DFT results

tungsten molybdenum nitride (WMo₇N₈) (No. 8), +1.5% (010) biaxial strain; r²SCAN; calculated band gap 0.00 eV
indium aluminum nitride (InAlN₂) (No. 156), +3% uniaxial deformation along [0001]; PBE0@PBE; calculated band gap 2.12 eV [experiment: Al0.5In0.5N (alloy, wurtzite, P63mc): optical gap 2.56 eV (film, sputtered on sapphire, degenerate n-type 10^20-10^21 cm-3, Burstein-Moss shifted)]
In₂CuSbS₂ (No. 119); PBE0; calculated band gap 1.02 eV
Na3InF6 (Fm-3m); HSEsol; calculated band gap 6.92 eV
hexagonal close-packed lithium metal, strained +3.6% in shear between [112̄0] and [11̄00]; RPBE; calculated band gap 0.00 eV [experiment: unstrained Li (bcc, Im-3m): band gap 0 eV (a metal, no gap)]
Al₃As₂Sb (No. 156), strained +4.5% in shear between [112̄0] and [11̄00]; GW (G₀W₀@LDA); calculated band gap 0.80 eV
Fe-Pt-Ni compound FePt₂Ni₉ (No. 123); LDA (VWN); calculated band gap 0.00 eV
gallium(II) sulfide (GaS), freestanding sheet; PBEsol; calculated band gap 2.54 eV
chalcopyrite MgSiN2 (I-42d), -3.6% biaxial strain in the (001) plane, other dimensions held; HSE06@PBE; calculated band gap 4.81 eV [experiment: unstrained MgSiN2 (Pna21): band gap 5.6 eV (X-ray emission and absorption)]
yttrium scandium indium nitride (Y₂Sc₂InN₅) (No. 160); PBEsol; calculated band gap 0.52 eV
FeSr₂TeO₆ (No. 225); r²SCAN+rVV10; calculated band gap 0.00 eV
SnZrS₂Se₂ (No. 156); GW (G₀W₀@PBE); calculated band gap 1.21 eV
akimotoite (MgSiO3) (R-3); HSE06@PBE; calculated band gap 8.00 eV [experiment: MgSiO3 (enstatite, Pbca): band gap 8.8 eV (300 K, normal-incidence specular reflectance)]
chromium molybdenum nitride (CrMoN₂) (No. 164), +1.2% (0001) biaxial strain; PBE (remark: doubtful); calculated band gap 0.00 eV
FeB-type titanium monosilicide (No. 62), ε = +2% along [010], all other strain components zero; PBEsol; calculated band gap 0.00 eV [experiment: unstrained TiSi (Pnma): band gap 0 eV (metallic, no gap)]
PbCs₂GeI₆ (No. 225), +3% (001) biaxial strain, out-of-plane dimension fixed; HSE06@PBE; calculated band gap 1.33 eV